formula, space group, case, experiment, method, remark, net moment [μB/atom]
FeLiRb2F6, "P-3m1, #164", -, -, HSEsol, -, 0.5
BaMn2SbBi, "P3m1, #156", -, -, DFT (LDA), -, 0.0
Fe3Rb5O6, "I-42d, #122", -, -, PBE+U, -, 0.2
MnCaTe2, "C2/m, #12", -, -, DFT (r2SCAN), -, 0.0
WMoCo6, P-6m2, +1% biaxial strain in the (0001) plane, -, DFT (PBEsol), -, 0.2
AuNi6Mg2K4, "R-3m, #166", -, -, DFT (PBE), -, 0.1
B1 HoP, -, -, -, DFT (PBE), not the ground state, 1.9
ScMn6Ge6, P6/mmm, +2% uniaxial strain along [1-100], -, DFT (PBE), -, 0.9
TiZrRu2N4, "Cmmm, #65", pressurized to 2 GPa, -, DFT (PBEsol), -, 0.1
TiBiFe2O6, R3, "-2.25% uniaxial strain along [0001], other dimensions held", -, DFT (PBE), not the ground state, 0.9
Fe2Mn, "Cmmm, #65", -, -, DFT (PBE), -, 1.8
MgP2TiTe6, "C2, #5", -, -, HSE06+D3(BJ)-ATM, not the ground state, 0.2
V3KF10, "P6_3mc, #186", -, -, DFT (r2SCAN), -, 0.4
FeVP2S6, "C2, #5", pressurized to 4 GPa, -, rVV10, -, 0.1
MoCr6O12, "R-3, #148", -, -, DFT (r2SCAN), -, 0.9
Pd3Co5SiGe3, "P3m1, #156", in the unit cell of Co5Ni3SiGe3, -, DFT (PBE), -, 0.1
CrSrOF4, "Fdd2, #43", -, -, PBE+U, -, 0.3
Ni2CrO5, Cmcm, -, -, DFT (r2SCAN), -, 0.5
RuPbO3, "Pm-3m, #221", -, -, DFT (PBEsol), -, 0.2
rhodochrosite (MnCO3), "R-3c, #167", +1% strain applied along the [11-20] axis, -, PBE+U, -, 0.0
PtMnTe2, "Pmma, #51", "under uniaxial strain of +2% in the [100] direction, other dimensions fixed", -, DFT (r2SCAN), doubtful: it relaxed to a cell whose proportions differ from the given one's by over 8%, 1.1
antiperovskite SnCo3C, -, -, -, DFT (PBE), -, 0.4
CoWGe, "P-62m, #189", "(10-10) biaxial strain, ε∥ = -3%, ε⊥ = 0", -, DFT (PBEsol), -, 0.0
WMo2ReS8, P3m1, "+1% biaxial strain in the (0001) plane, other dimensions held", -, PBE+D3(BJ), -, 0.0
V3Ba4NaO12, "Im-3m, #229", -, -, DFT (r2SCAN), -, 0.0
FeAlO3, R32, at 6 GPa, "FeAlO3 (orthorhombic, Pna21) at ambient pressure: saturation moment per atom = 0.08 μB (powder, approximate, spontaneous magnetization per Fe)", DFT (r2SCAN), -, 0.0
Eu2BO3I, "P2_1/c, #14", -, -, PBE+U, -, 2.0
zinc-blende NiO, -, -, -, DFT (PBEsol), -, 0.9
CoAgScF6, "P321, #150", -, -, DFT (r2SCAN), -, 0.3
MnCdTe2, "Cm, #8", +0.75% strain applied along the [010] axis, -, DFT (PBEsol), -, 0.0
Al3GaEu2, "R-3m, #166", -1.5% isotropic strain within the (0001) plane, -, DFT (PBEsol), -, 2.3
ErHfC4, Pmmm, +0.5% biaxial strain in the (010) plane, -, DFT (PBEsol), -, 0.4